First-principles data

NiCo3Ir (space group No. 44), (010) biaxial strain, ε = -2%; DFT-PBEsol; V/N: 10.9 Å3/atom
CoSr3N3 (space group No. 63); DFT (r2SCAN) (remark: doubtful); m_h* (harmonic average over directions): 1.227 m₀